| Crystal | System | Method | Remark | Energy of the segregated solute minus that of the solute on a substitutional site in bulk Au [eV] |
|---|---|---|---|---|
| Sn at the fcc Au Σ5 (310)[001] symmetric tilt GB | solute at the most compressed Au site of the GB, 1 atom per 0.54 nm² | DFT-r2SCAN | this method missed its lab check | -0.27 |